First-principles data

Within EAM (force field), Ta11 W1 (Cmmm, No. 65) is found to have a Hill-averaged shear modulus GH of 72.89 GPa, an isotropic Young's modulus in the Voigt–Reuss–Hill (VRH) scheme of 195.1 GPa, a ν (Hill average) of 0.338, a longitudinal sound velocity vl (polycrystalline) of 4.198 km/s, an isotropic aggregate VS of 2.076 km/s and a Debye temperature from elastic constants of 265.8 K.
Within EAM (force field), Co3 Fe2 Ni1 Pt2 (Amm2, No. 38) (remark: doubtful: it relaxed to a cell whose proportions differ from the given one's by over 8%) is found to have a Hill-averaged shear modulus GH of 73.82 GPa, an isotropic Young's modulus in the Voigt–Reuss–Hill (VRH) scheme of 199.7 GPa, a ν (Hill average) of 0.352, a longitudinal sound velocity vl (polycrystalline) of 4.947 km/s, an isotropic aggregate VS of 2.362 km/s and a Debye temperature from elastic constants of 349.7 K.
Within SevenNet-0 (machine-learned potential), Cr1 Ir1 O6 Tl1 (P312, No. 149) is found to have a Hill-averaged shear modulus GH of 18.52 GPa, an isotropic Young's modulus in the Voigt–Reuss–Hill (VRH) scheme of 51.67 GPa, an elastic tensor component C11 of 166.6 GPa, an elastic tensor component C12 of 101.6 GPa, an elastic tensor component C13 of 57.23 GPa and an elastic tensor component C33 of 73.98 GPa.
Within PET-OMAD-S (machine-learned potential), Au2 Ba1 Hf1 Se4 (I222, No. 23) (in the unit cell of BaAg2HfSe4) is found to have a Hill-averaged shear modulus GH of 6.05 GPa, an isotropic Young's modulus in the Voigt–Reuss–Hill (VRH) scheme of 17.20 GPa, a ν (Hill average) of 0.422, a longitudinal sound velocity vl (polycrystalline) of 2.380 km/s, an isotropic aggregate VS of 0.875 km/s and a Debye temperature from elastic constants of 98.66 K.